r2SCAN with HSE06 band edges run on Sc₅Si₃/Si (111) Schottky contact, with Y segregation (remark: this method failed its lab check) finished: electron barrier = 0.14 eV, hole barrier = 0.98 eV
r2SCAN+rVV10 run on Pd (111)/Pd-terminated PdCoO₂ (0001) stack finished: work of separation = 4.08 J/m², work of adhesion (at most twice the metal's surface energy) = 3.78 J/m², contact angle = 0 degrees, spacing = 2.29 Å
r2SCAN run on crystalline Ta₃AlC₄/amorphous Al₂O₃, with 4.5 interfacial O atoms per nm² (remark: a learned potential made the glass) finished: work function of the parted electrode = 4.892 eV
r2SCAN with HSE06 band edges run on Y3Si5 on Si(110), with segregated Mg (remark: this method failed its lab check) finished: electron barrier = 0.45 eV, hole barrier = 0.67 eV
r2SCAN+rVV10 run on fcc Co (111)/rhombohedral Ga₂O₃ (0001) (remark: this method failed a lab check: work of separation) finished: work of separation = 1.34 J/m²
r2SCAN with HSE06 band edges run on V3B2 on H-terminated diamond(001) (remark: this method failed its lab check) finished: electron barrier = 4.94 eV, hole barrier = 0.36 eV
r2SCAN+rVV10 with HSE06 band edges run on ZrCl₂ (0001) covered by Y₂GeO₅ (20-1) finished: valence offset (film less substrate) = -2.88 eV, conduction offset (film less substrate) = 1.61 eV
r2SCAN+rVV10 run on Cu3Au(111) on S-ended Ti2SC(0001) (211 MAX structure) finished: work of separation = 1.68 J/m², work of adhesion (at most twice the metal's surface energy) = 1.68 J/m², contact angle = 88 degrees, spacing = 2.20 Å
r2SCAN+rVV10 run on In₂S₃ (001)/Si₃Ge (110) [diamond structure (100)] finished: shortest distance across = 2.16 Å, interface dipole = 0.45 eV
r2SCAN+rVV10 run on MgF₂ (100)/ZnCO₃ (10-14) finished: work of separation = 0.61 J/m², shortest distance across = 2.04 Å, interface dipole = 0.55 eV
HSE06 run on As substituting for Ge or Si at the Si/Si₀.₇₅Ge₀.₂₅(001) interface, 1.66 × 10¹⁴ atoms per square centimeter (remark: the alloy is an ordered stand-in) finished: segregation energy (from the interior of Si0.75Ge0.25) = 0.00 eV, segregation energy (from the interior of Si) = -0.01 eV, partition energy (inside Si less inside Si0.75Ge0.25) = 0.00 eV
r2SCAN+rVV10 with HSE06 band edges run on CaPdF₆ (01-12) covered by YPO₄ (110) finished: valence offset (film less substrate) = 1.23 eV, conduction offset (film less substrate) = 4.67 eV